First-principles data

PET-OMat-S (machine-learned potential) gives FeGeRuTi (F-43m) (+3% axial strain in the [001] direction) a lowest optical phonon at the zone centre (negative if imaginary) of 201.0 cm⁻¹.